We ran r2SCAN on an O atom (bonded to 2 Ga and 1 Zn; 3.37 Å from the defect) at an O vacancy (charge 0; the missing O was bonded to 2 Ga and 1 Zn; nearest metals Ga at 1.0 Å, Ga at 2.0 Å, Zn at 2.4 Å, Zn at 3.1 Å and Zn at 3.6 Å) in amorphous phase of In-Ga-Zn-O with 1:3:6 cation stoichiometry (remark: such values missed their lab check; a learned potential made the glass) and found that its C_Q (e²qQ/h) of ¹⁷O is 3.79 MHz and its quadrupolar asymmetry parameter η_Q is 0.31.